Calculated properties

With r²SCAN+rVV10, we obtain for K<sub>2</sub>S<sub>5</sub> [No. 19] an effective mass of electrons along the crystallographic c axis of 1.0 mₑ, an electron mass parallel to the a-axis of 2.0 mₑ and a b-axis electron effective mass of 2.7 mₑ.
With DFT-r2SCAN, we obtain for Al4As2O9 [Pbam] an electron band mass of 0.81 mₑ.
With r²SCAN+rVV10, we obtain for Cs<sub>4</sub>Ga<sub>2</sub>Se<sub>5</sub> [No. 2] an energy above the convex hull of 3 meV atom⁻¹, a cohesive energy per atom of 3.32 eV/atom and a mass density of 4.54 g/cm^3.
With DFT-r2SCAN, we obtain for La<sub>3</sub>Pt<sub>8</sub>Sn [No. 160] a CIELAB lightness of 79, a redness (a*) of 0.00, a yellowness (b*) of 1 and a chroma in the CIE L*a*b* colour space of 1.
With DFT-r2SCAN, we obtain for ScIrCuAl [F-43m] a mean atomic volume of 14.9 Å³ per atom.
Calculations on Ba<sub>2</sub>Pd<sub>2</sub>Al [No. 15] with DFT-r2SCAN yield a ρλ figure of merit along the worst transport axis of 71.6 ×10⁻¹⁶ Ω m².
With r²SCAN+U+rVV10, we obtain for lishizhenite (ZnFe<sub>2</sub>(SO<sub>4</sub>)<sub>4</sub>·14H<sub>2</sub>O) a calculated minimum vertical gap between the valence and conduction bands of 2.56 eV.
Calculations on KInGa<sub>2</sub>I<sub>4</sub> [No. 10] with r²SCAN+rVV10 yield an effective mass of electrons in the [101] direction of 0.22 mₑ, a b-axis electron effective mass of 0.24 mₑ and an effective mass of electrons in the [10−1] direction of 0.78 mₑ.
Calculations on Sc<sub>8</sub>Te [No. 189] with DFT-r2SCAN yield a C<sub>11</sub> of 114 GPa, a C<sub>12</sub> of 36.0 GPa, a C<sub>13</sub> of 31.9 GPa, a C<sub>33</sub> of 117 GPa and a C<sub>44</sub> of 48.8 GPa.
With DFT-r2SCAN, we obtain for TaPt14Cu [P4/mmm] a mean atomic volume of 15.2 Å³ per atom.
Calculations on La<sub>6</sub>CoAu<sub>2</sub>N [No. 14] with DFT-r2SCAN yield a mean atomic volume of 27.3 Å³ per atom.
With r²SCAN+rVV10, we obtain for La<sub>4</sub>Bi<sub>2</sub>SeS [No. 74] a small-sphere absorption in water over the 400–700 nm range of 12 μm²/μm³ and a small-sphere absorption in water over the 700–1350 nm range of 10 μm²/μm³.